{"compound": "SnSe₂", "system": "neutral vacant tin site in a sheet, 36-atom simulation cell", "method": "GGA-PBE", "thickness excluding van der Waals radii [Å]": 4.168, "average displacement of first-nearest-neighbor atoms away from the defect site [Å]": -0.269, "maximum host-atom displacement [Å]": 1.134}
{"compound": "RuCoAl₄ (11-20) surface", "space_group": "R-3m", "system": "film thickness 6.1 Å", "method": "MS2", "average DOS within approximately ±0.2 eV of the Fermi level [states/eV per atom]": 0.499}
{"compound": "NbMoS4", "space_group": "Cm", "system": "sheet, 1 layer", "method": "PBE+D3(BJ)", "work function Φ [eV]": 5.99}
{"compound": "NbW (010) surface", "space_group": "Cmmm", "system": "film thickness 20.5 Å", "method": "GGA-PBE", "surface energy γ [J/m2]": 2.65}
{"compound": "ordered GaAs₀.₄Sb₀.₆", "system": "film, in (100) orientation,, slab thickness ca. 8 Å, Miller indices {110} referred to the underlying cubic lattice", "method": "HSE", "ionization potential [eV]": 5.08}
{"compound": "ordered GaTe₀.₂₅Se₀.₇₅", "space_group": "P3m1", "system": "chlorine substitutional on tellurium, site fraction 1/4", "method": "PBE+D3(BJ)", "remark": "doubtful", "net spin magnetization integrated over the cell [μ_B]": 0.223, "largest atomic spin magnetic moment [μ_B]": 0.017}
{"compound": "Pb₂ZrTiO₆ (010) surface", "space_group": "Amm2", "system": "film thickness 12.0 Å", "method": "DFT-LDA", "ionization potential [eV]": 5.76}
{"compound": "Pb₃SSe₂ (11-20) surface", "space_group": "P-3m1", "system": "film thickness 6.5 Å", "method": "MACE-MPA-0 (machine-learned potential)", "surface energy γ [J/m2]": 0.43}